First-principles data

Formula; Symmetry; System; Method; Remark; Result; experimental value
aluminum gallium nitride (AlGa5N6); P31m; -; RPBE; doubtful: it includes the strain energy of another functional's geometry; enthalpy of formation -0.4 eV atom⁻¹; -
WMo3Se3Te5; P3m1; -; HSE06@PBE; -; calculated smallest valence-to-conduction band gap at the same k-point 1.073 eV; -
HgGeF6; P4/mmm; -; r²SCAN; -; density of states within about 0.2 eV of the Fermi energy 0.104 states/eV per atom; -
intermetallic DyZrFeSn4; Cmcm; -; PBE; 4f levels left out; calculated E_g sampled on the k-grid (possibly larger than the full-zone gap, set to 0 when less than 0.1 eV) 0.00 eV; -
NaCl-type SrSe; -; -1.2% strain applied along the [001] axis; GW (G0W0@PBE); -; calculated E_gap 3.4 eV; unstrained SrSe (NaCl type, Fm-3m): optical gap 3.73 eV (300 K, absorption edge)
magnesium zinc oxide (MgZnO2); P3m1; -; HSE06; -; calculated E_gap 3.4 eV; Mg0.5Zn0.5O (alloy): band gap 4.5 eV (film)
zirconium fluoride (ZrF); R-3m; -; PBE+D3(BJ); doubtful; density of states within about 0.2 eV of the Fermi energy 0.210 states/eV per atom; -
Al4SbAs2P; P-42m; -; PBE; -; volume per atom 24 Å³/atom; -
CrNbSe4; Cmmm; -; PBEsol; -; magnetic moment per atom 0.4 μB per atom; -
intermetallic Ti2Zn; I4/mmm; fixed Hf2Zn cell; PBE; -; "elastic tensor component C13 32.47 GPa; elastic tensor component C33 53.44 GPa; elastic tensor component C44 65.39 GPa; Drude plasma energy ħω_p averaged over directions 3.251 eV; Drude plasma frequency for light polarized in the basal plane 3.439 eV; c-axis Drude plasma frequency 2.837 eV"; -
tungsten molybdenum sulfide (W2MoS6); -; atomically thin sheet, both in-plane lattice constants changed by -0.5%; rVV10; -; conduction band minimum below the vacuum level 4.0 eV; -
zirconium vanadium selenide (ZrVSe4); Pc; (001) in-plane biaxial strain of -0.8%; PBEsol; -; "d_max from Zr to its first coordination shell 2.768 angstrom; ε_⊥ (normal to the (001) plane) 0.780 %"; -
tungsten molybdenum rhenium sulfide (W2MoReS8); Pmm2; (010) in-plane biaxial strain of +1.5%; GFN1-xTB (tight binding); doubtful: it relaxed to a cell whose proportions differ from the given one's by over 8%; volume per atom 18 Å³/atom; -
ScSbSe2Te; -; atomically thin sheet; PET-OMAD-S (machine-learned potential); without LO-TO splitting; highest phonon wavenumber at q = 0 (without LO–TO splitting) 256 cm^-1; -
zirconium molybdenum chromium nitride (Zr2Mo5CrN8); P2/m; (001) in-plane biaxial strain of +2.4%; PBEsol; -; volume per atom 10 Å³/atom; -
TiMo3CN3; P3m1; -; PBEsol; -; enthalpy of formation -0.8 eV atom⁻¹; -